Crystal & Space group & Case & Functional & Remark & ²⁷Al isotropic hyperfine coupling constant [MHz] & ²⁷Al anisotropic hyperfine constant b (A∥ = a + 2b) [MHz] \\
\hline
wurtzite AlN & P6$_3$mc, hexagonal & N$_{Al}$, charge +1, spin 1/2, about Cs symmetry, nucleus: Al with 4 N at 1.85 to 1.98 Å, 2.8 Å from the atom with the most spin, mean of 2 alike & PBEsol on HSE06 geometries & the isotropic part lacks core polarization & 36.6 & 3.26 \\
θ-Al2O3 & C2/m & vacancy of Al, charge -1, spin 1, on the Al site with 4 O at a mean 1.77 Å, about C2h symmetry, nucleus: Al with 6 O at 1.89 to 1.96 Å, part of the defect, 3.61 Å from the atom with the most spin & PBEsol on HSE06 geometries & the isotropic part lacks core polarization & -2.92 & 0.34 \\